Computed values

## amorphous In-Zn-O with In:Zn = 1:5, Zn atom (bonded to 4 O at 2.00 to 2.05 Å), quenched, defect-free, sample ID 1
LAK on r²SCAN geometries results
remark: such values missed their lab check; a learned potential made the glass
electric quadrupole interaction constant C_Q(⁶⁷Zn): -15.2 MHz

## amorphous InGaZnO$_{4}$, Zn atom (bonded to 5 O; 3.81 Å from the defect) at an O vacancy (charge +2; the missing O was bonded to 1 Ga and 2 Zn; nearest metals Zn at 2.0 Å, Zn at 2.0 Å, Ga at 2.6 Å, Ga at 2.9 Å and In at 3.7 Å)
r2SCAN meta-GGA results
remark: such values missed their lab check; a learned potential made the glass; includes a lasting rearrangement of the glass
electric quadrupole interaction constant C_Q(⁶⁷Zn): -25.1 MHz
asymmetry η$_{Q}$ of the quadrupole coupling tensor: 0.54

## amorphous indium gallium zinc oxide with an atomic ratio of In:Ga:Zn = 5:1:3, Zn atom (bonded to 3 O; to 4 O without the defect; 2.26 Å from the defect) at an O vacancy holding one H (charge +1; as H on metal; the missing O was bonded to 1 Ga and 2 Zn; nearest metals Ga at 1.9 Å, Zn at 2.0 Å, Zn at 2.3 Å, In at 3.0 Å and Ga at 3.4 Å)
HSE06 on r²SCAN geometries results
remark: such values missed their lab check; a learned potential made the glass; the sign means little, as η is near 1
electric quadrupole interaction constant C_Q(⁶⁷Zn): -45.7 MHz

## amorphous indium gallium zinc oxide with an atomic ratio of In:Ga:Zn = 5:1:6, Zn atom (bonded to 4 O; 3.26 Å from the defect) at interstitial H (charge -1; as a hydroxyl; nearest metals In at 2.6 Å, Zn at 2.6 Å, In at 2.7 Å, Zn at 2.7 Å and In at 2.8 Å)
LAK on r²SCAN geometries results
remark: such values missed their lab check; a learned potential made the glass; the structure isn't a minimum in HSE06; it may ionize in a larger cell; metals trap two of the electrons, and in HSE06 such forms are almost never as stable as charge +1
electric quadrupole interaction constant C_Q(⁶⁷Zn): -22.1 MHz

## amorphous indium gallium zinc oxide with an atomic ratio of In:Ga:Zn = 3:1:2, Zn atom (neighbours O at 1.97, 1.99, 2.08 and 2.18 Å; H at 1.78 Å; nearest metal Zn at 2.82 Å; 1.78 Å from the defect) at interstitial H (charge -1; as H on metal; nearest metals Zn at 1.8 Å, In at 1.8 Å, Ga at 2.3 Å, Zn at 2.6 Å and In at 3.5 Å)
r2SCAN meta-GGA results
remark: such values missed their lab check; a learned potential made the glass; usually not the lowest form at this charge; the sign means little, as η is near 1
electric quadrupole interaction constant C_Q(⁶⁷Zn): 12.0 MHz
asymmetry η$_{Q}$ of the quadrupole coupling tensor: 0.88

## amorphous indium gallium zinc oxide with an atomic ratio of In:Ga:Zn = 1:2:1, Zn atom (bonded to 5 O; 3.47 Å from the defect) at an O vacancy holding two H (charge +2; as one H on metal and a hydroxyl; the missing O was bonded to 1 In, 2 Ga and 1 Zn; nearest metals Zn at 1.8 Å, In at 2.0 Å, Ga at 2.4 Å, Ga at 2.8 Å and Ga at 3.2 Å)
HSE06 on r²SCAN geometries results
remark: such values missed their lab check; a learned potential made the glass; includes a lasting rearrangement of the glass; the sign means little, as η is near 1
electric quadrupole interaction constant C_Q(⁶⁷Zn): -16.7 MHz

## amorphous indium gallium zinc oxide with an atomic ratio of In:Ga:Zn = 1:1:4, Zn atom (bonded to 4 O at 1.98 to 2.00 Å), quenched, defect-free, sample ID 1
r²SCAN with semicore states results
remark: such values missed their lab check; a learned potential made the glass; the sign means little, as η is near 1
electric quadrupole interaction constant C_Q(⁶⁷Zn): -16.4 MHz